Calculated properties

| Formula | Space group | Method | Remark | Formation energy [eV atom⁻¹] |
|---|---|---|---|---|
| WHfSi | I4mm | revPBE | - | -0.20 |
| KTcSe4 | I4_1/a | r2SCAN meta-GGA | - | -0.46 |
| TiTaC2 | P4/mmm | DFT-LDA | - | -0.90 |
| RuTaAl2 | I4/mmm | DFT (PBE) | - | -0.20 |
| 3R-calcium digermanide | - | AM05 | - | -0.52 |
| ordered BaMg2Sb1.5As0.5 | Cm | DFT-LDA | - | -0.85 |
| TaMo2 | I4/mmm | DFT (PBE) | - | -0.17 |
| SrGe2 (strontium digermanide) | P6/mmm | DFT (PBE) | - | -0.42 |
| Li2ZnGe | F-43m | MS2 | doubtful: it includes the strain energy of another functional's geometry | -0.31 |
| K2HgO2 | I4/mmm | DFT-LDA | - | -1.26 |
| RbYS2 | R-3m | DFT-LDA | - | -2.04 |
| Al4PSb3 | R3m | DFT (PBEsol) | - | -0.17 |